Computed values

According to ωB97M-V//r2SCAN+rVV10, the reaction O-[C3H9Si]* + Si(OH)(OtBu)3 → O-Si(OtBu)3* + [C3H9Si]OH (Si(OH)(OtBu)3 = tris(tert-butoxy)(hydroxy)silane) at a full inhibitor layer of (dimethylamino)trimethylsilane (bound by SiMe3(NMe2) + H* → SiC3H9* + C2H7N; 2.8 per nm²) on a-SiO2 with an OH site density of 4.1 sites/nm² (supercell area of 1.45 nm²) (remark: not checked against measurements; from a constrained structure, not a true saddle; one patch of a glass that a learned potential made; the slab has a lower form) has a transition-state energy (relative to the separated reactants) of 2.52 eV and an activation barrier (from the adsorbed state) of 3.35 eV.
According to transition-state theory on optB88-vdW//r2SCAN+rVV10, bis(ethylbenzene)molybdenum adsorbed on bare cobalt(0001) (supercell area of 1.47 nm²) (remark: not checked against measurements; a structure isn't fully relaxed; the adsorbed molecule has a nearly broken bond) has a Arrhenius activation energy of molecular desorption (250 °C) of 1.78 eV, a log10 of the rate constant of molecular desorption in s⁻¹ (150 °C) of -3.7, a log10 of the rate constant of molecular desorption in s⁻¹ (250 °C) of 0.3, a log10 of the rate constant of molecular desorption in s⁻¹ (350 °C) of 3.1 and a log10 of the rate constant of molecular desorption in s⁻¹ (450 °C) of 5.0.